Calculated properties

LAK with a full core hole on r2SCAN geometries run on InGaZnO₄ (amorphous), O atom (neighbours Ga at 1.88 Å (which has 5 O), Zn at 1.93 Å (5 O), In at 2.13 Å (6 O)), pristine structure from quench run 7, 1 eV line broadening, absolute energy scale set by the measured peak of ZnO (remark: such values missed their lab check; a learned potential made the glass) finished: O K-edge XANES onset energy at σ = 0.25 Mb = 531.65 eV, absorption-weighted mean photon energy ⟨E⟩ at the O K edge from 528 to 548 eV = 538.81 eV, E_peak (O K-edge XAS, peak 1 of 4) = 533.6 eV, energy position of oxygen K-edge XANES peak 2 of 4 = 535.2 eV, O K-edge XAS peak energy E_peak (3rd of 4) = 540.8 eV, O K-edge XAS peak position (4th of 4 peaks) = 547.3 eV